| Compound | Symmetry | Case | observed | Theory | Result |
|---|---|---|---|---|---|
| SrTiO3 (strontium titanate) | Amm2, #38 | (010)-plane biaxial strain: +2% | unstrained SrTiO3 (Pm-3m): density 5.1 g/cm³ (synthetic, specific gravity) | DFT (PBE) | lattice parameter along the a axis 4.009 angstrom; b lattice parameter 5.541 angstrom; cell length c 5.724 angstrom; density ρ 4.793 g/cm^3; mean NN distance 2.057 angstrom; distance from strontium to the closest atom in its first coordination shell 2.682 angstrom |
| wurtzite aluminum antimonide | - | - | AlSb (zincblende, F-43m): formation enthalpy -50.2 kJ/mol (300 K) | PBE+D4 | enthalpy of formation -0.07 eV atom⁻¹ |